Calculated properties

Calculations on BiSbSeTe2 (C2/m, No. 12) with PET-OMat-S+D3(BJ) (machine-learned potential) (remark: without LO-TO splitting) yield a highest zone-center phonon of 165 cm-1.
With MACE-MPA-0+D3(BJ) (machine-learned potential), we obtain for Al5As4GaP2 (Cm, No. 8) (remark: without LO-TO splitting) a highest zone-center phonon of 411 cm-1.
With GGA-PBE, we obtain for Nb2SiC (P4/mmm) (remark: without LO-TO splitting) a highest zone-center phonon of 485 cm-1.
Calculations on Cu2GaAlO4 (P-3m1) with GGA-PBEsol (remark: without LO-TO splitting) yield a highest zone-center phonon of 775 cm-1.
With PET-MAD-S 1.6 (machine-learned potential), we obtain for C2SiW (P6_3mc, No. 186) (remark: without LO-TO splitting) a highest zone-center phonon of 794 cm-1.
With PET-OMAD-S (machine-learned potential), we obtain for Ti2NP (R-3m) (remark: without LO-TO splitting) a highest zone-center phonon of 548 cm-1.
Calculations on AgAl2Co (P4/mmm, No. 123) with GGA-PBEsol (remark: without LO-TO splitting) yield a highest zone-center phonon of 354 cm-1.
With MACE-MPA-0 (machine-learned potential), we obtain for CrPtSb2 (P-3m1, No. 164) (remark: without LO-TO splitting) a highest zone-center phonon of 179 cm-1.